Task: estimate the harmonic transition-state theory on optB88-vdW//rev-vdW-DF2 result for the surface reaction Mo(C$_2$H$_5$)Cl$_4$_ads → MoCl$_4$_ads + C$_2$H$_5$_ads over Mo(110) (remark: the same calculation in rev-vdW-DF2 missed its lab check on barriers; only an estimate, as no saddle converged; a reactant or product has no intact minimum).
Answer: log10 of the backward rate constant in site⁻¹ s⁻¹ at 300 °C and unit coverages -3.4

Q: What does harmonic transition-state theory on r2SCAN+rVV10//rev-vdW-DF2 give for the Al(C$_2$H$_5$)$_2$* + TiF$_4$* ⟶ Al(C$_2$H$_5$)$_2$F* + TiF$_3$* step at the Al-terminated γ-TiAl (110) slab (remark: the same calculation in rev-vdW-DF2 missed its lab check on barriers; the energy of spin polarization is rev-vdW-DF2's; the slab's lower magnetic state isn't used; a reactant or product has no intact minimum)?
A: The log10 of the backward rate constant in site⁻¹ s⁻¹ at 300 °C and unit coverages is 12.2.

Q: What does harmonic transition-state theory on RPBE//rev-vdW-DF2 give for the reaction Al(acac)(CH3)2* → Al(acac)(CH3)* + CH3* on Rh(211) (acac: acetylacetonate) (remark: an earlier saddle may be higher)?
A: The log10 of the backward rate constant in site⁻¹ s⁻¹ at 300 °C and unit coverages is 2.6 and the log10 of the reactive sticking coefficient at 300 °C is -8.5.

Task: estimate the harmonic transition-state theory on RPBE//rev-vdW-DF2 result for the reaction Ni(iPr-dad)2* → Ni(iPr-dad)* + iPr-dad* on Al/Ni-terminated NiAl(110) (iPr-dad: 1,4-diisopropyl-1,4-diazabutadiene) (remark: DFT didn't follow the whole path).
Answer: log10 of the backward rate constant in site⁻¹ s⁻¹ at 300 °C and unit coverages -5.8 and log10 of the reactive sticking coefficient at 300 °C -21.4